DFT results

According to MS1, TiGaAl (P-6m2) has a density of states within about 0.2 eV of the Fermi level of 0.957 states/eV per atom and a mean Fermi velocity of 2.577 10⁵ m/s.
According to HSE06, AgHfZn$_{4}$ (P6/mmm) (cell parameters taken from MgHfZn$_{4}$) has a density of states within about 0.2 eV of the Fermi level of 0.339 states/eV per atom.
At the HSE06 level, LuAuGe (P6$_{3}$mc) (uniaxial [1$\bar{1}$00] strain of +1%) shows a density of states within about 0.2 eV of the Fermi level of 0.104 states/eV per atom.
According to HSE06, Sr$_{2}$Rh$_{3}$Al (R$\bar{3}$m) (cell parameters taken from Ca$_{2}$Rh$_{3}$Al) has a density of states within about 0.2 eV of the Fermi level of 0.295 states/eV per atom.
According to AM05, Ba2Zn4AlGaPb2 (Amm2) (remark: doubtful) has a density of states within about 0.2 eV of the Fermi level of 0.381 states/eV per atom.
According to GFN1-xTB (tight binding), Si$_{3}$C (R3m) has a density of states within about 0.2 eV of the Fermi level of 0.105 states/eV per atom.
According to PBEsol+SOC, MgLaPd$_{2}$Al (I$\bar{4}$m2) has a density of states within about 0.2 eV of the Fermi level of 0.569 states/eV per atom.
According to r²SCAN, Ti3Mo3AgCu (R3) has a density of states within about 0.2 eV of the Fermi level of 1.020 states/eV per atom.